First-principles data

AtBaBiO6 (P312, no. 149) by HSE -> theoretical E_gap 2.92 eV
F3NPr2 (C2/m, no. 12) by r²SCAN (remark: 4f levels left out) -> ΔE_hull 0.0 meV atom⁻¹, density 6.07 g/cm3
VRh5Pt6 (Immm) by r²SCAN -> site-projected magnetic moment of V -0.49 Bohr magnetons
Ba7O2Sb3 (I4/mmm, no. 139) by r2SCAN+rVV10 -> bare plasma frequency ω_pl 1.79 eV, rms electron group velocity at E_F 3.20 ×10⁵ m/s, λ × ρ_0 51.4 ×10⁻¹⁶ Ω m², lowest free-carrier plasma energy 1.19 eV, maximum plasma frequency 2.03 eV, resistivity–mean free path product along the best axis 40.2 ×10⁻¹⁶ Ω m²